Computed values

We ran r2SCAN+rVV10 on CdPoO3 (R3c) and found that its magnetization M is 0.00 μB per atom.

When Ca6La3C (R-3m) is calculated with DFT-PBE, the magnetization M is 0.00 μB per atom.

When LaMoO3 (R-3c) is calculated with r2SCAN+U, the magnetization M is 0.00 μB per atom.

When Lu3AlO6 (Cmc21) is calculated with hybrid DFT (HSE06), the magnetization M is 0.00 μB per atom.

We ran DFT (r2SCAN) on Cr2V3Se6 (R3) and found that its magnetization M is 0.82 μB per atom.

We ran DFT-PBE on NaFeAlH6 (F-43m) and found that its magnetization M is 0.00 μB per atom.

When In2Se2S (R-3m) is calculated with r2SCAN+rVV10, the magnetization M is 0.00 μB per atom.

We ran DFT (r2SCAN) on NaCaLaSb2 (P21/m) and found that its magnetization M is 0.00 μB per atom.

We ran DFT (r2SCAN) on LiCaNiF6 (C2/c) (remark: the magnetic order is undecided) and found that its magnetization M is 0.00 μB per atom.

We ran DFT-PBEsol on TlTh2Te6 (Immm) and found that its magnetization M is 0.00 μB per atom.

We ran r2SCAN+U on LaMn3Rh4O12 (Im-3) and found that its magnetization M is 0.00 μB per atom.

When cubic CsMnF3 (Pm-3m) is calculated with DFT (r2SCAN), the magnetization M is 0.00 μB per atom.